First-principles data

## orthorhombic ScV$_3$O$_4$Cl$_4$ in Fmm2, orthorhombic
r²SCAN+D3(BJ) results
volume per atom: 16.8 Å^3/atom

## GeSiC in P3m1, at 12 GPa
HSE12s results
volume per atom: 12.8 Å^3/atom

## rhombohedral Y$_2$LuAlO$_6$ in R-3, rhombohedral
r²SCAN+D3(BJ) results
volume per atom: 12.0 Å^3/atom

## rhombohedral Ti$_2$NAs in R3m, rhombohedral
HSE12 results
volume per atom: 12.5 Å^3/atom

## IrPtAl2 in Cmme
PBEsol results
volume per atom: 14.1 Å^3/atom

## tetragonal LiBaScSb$_2$ in I-4m2, tetragonal
MACE-MPA-0 (machine-learned potential) results
volume per atom: 30.4 Å^3/atom

## rhombohedral Ba$_2$AsCl in R-3m, rhombohedral
LDA results
volume per atom: 33.7 Å^3/atom

## rhombohedral Zn$_5$S$_4$Te in R3m, rhombohedral, pressurized to 3 GPa
Stillinger-Weber (force field) results
volume per atom: 21.2 Å^3/atom